Computed values

monoclinic ZrO2 [P2_1/c]; r²SCAN+rVV10; work of adhesion to Al(111) by r2SCAN+rVV10 0.97 J/m²; energy of the interface with Al(111) by r2SCAN+rVV10 1.50 J/m²; wetting ratio with Al(111) by r2SCAN+rVV10 0.442
GeNbTe6 [C2/m]; r²SCAN+rVV10; work of adhesion to Al(111) by r2SCAN+rVV10 0.57 J/m²; energy of the interface with Al(111) by r2SCAN+rVV10 0.72 J/m²; wetting ratio with Al(111) by r2SCAN+rVV10 0.259